First-principles data

PET-MAD-S 1.6 (machine-learned potential) run on triclinic Cd2Zn4SeS5 (space group P1, #1) finished: volume = 21.8 Å³/atom
GW (G₀W₀@HSE06) run on rhombohedral barium scandium oxide (Ba3Sc4O9) (space group R-3, #148) finished: calculated smallest direct gap = 5.903 eV
OFR2 run on monoclinic CsAuTeSe2 (space group C2/c, #15) finished: calculated band gap = 0.91 eV
r²SCAN run on tetragonal potassium platinum chloride (K2PtCl4) (space group P4/mmm, #123) finished: lattice constant a = 7.017 Å, lattice constant c = 4.125 Å, density = 3.394 g/cm³, mean distance to the nearest neighbour = 2.577 Å [experimental value: a = 7, c = 4.14 Å (H1_5 type), density = 3.305 g/cm³]
vdW-DF-C09 run on trigonal calcium gold selenide (CaAu2Se2) (space group P-3m1, #164), fixed CaAg2Se2 cell (remark: without LO-TO splitting) finished: highest zone-center phonon = 183 cm-1
GGA-PBEsol run on AgIn3Sb2Te2 (space group P-4m2), +3% biaxial strain in the (001) plane, other dimensions held finished: energy relative to the unstrained cell = 16.72 meV/atom, mean in-plane stress, positive in tension = 2.457 GPa
r²SCAN run on trigonal Ga3AsSb2 (space group P-3m1, #164) finished: formation energy = 0.02 eV/atom
GGA-PBEsol run on HfCuSn (space group P4/nmm) finished: volume = 18.2 Å³/atom
SevenNet-l3i5 (machine-learned potential) run on monoclinic InAl4Sb2P3 (space group Cm, #8) finished: bulk modulus = 61 GPa
BLYP run on trigonal In2Al2PBi3 (space group P3m1, #156) finished: volume = 35.7 Å³/atom
HSE run on delafossite YCuO2 (space group R-3m, #166) finished: calculated band gap = 3.96 eV [experimental value: YCuO2 (phase not stated): optical gap = 3.5 eV]
PET-OMAD-S (machine-learned potential) run on monoclinic Mg2Cd4SeSTe4 (space group C2, #5) finished: formation energy = -0.51 eV/atom
r²SCAN run on orthorhombic lanthanum molybdenum nitride (LaMoN3) (space group Pmc21, #26), under uniaxial strain of -0.8% in the [010] direction finished: lowest optical phonon at the zone centre (negative if imaginary) = 20.14 cm⁻¹, mean electronic relative permittivity = 11.33, long-wavelength refractive index (mean over directions) = 3.366
GGA-PBEsol run on tetragonal HfZr2Ni intermetallic (space group P4/mmm, #123) finished: formation energy = -0.21 eV/atom
r²SCAN run on orthorhombic yttrium nickel silicide (YNi4Si) (space group Cmmm, #65) finished: electron-phonon coupling constant λ = 0.265, electrons' mean free path at 300 K = 8.437 nm
SCAN0 run on triclinic Al4Se4BrClI2 (space group P1, #1), fixed Al4Te4BrClI2 cell finished: calculated smallest direct gap = 3.744 eV